DFT results

[HSE06 ΔSCF on r2SCAN geometries] InGaZnO4 (P2/m), H interstitial (H_i), Ga and Zn ordered in rows, charge +1, atom: Ga with 4 O at 1.85 to 1.88 Å, 3.6 Å from the defect (remark: such values missed their lab check, which had only other elements): binding-energy shift of the Ga 2p photoemission peak from its position in the defect-free material = 0.61 eV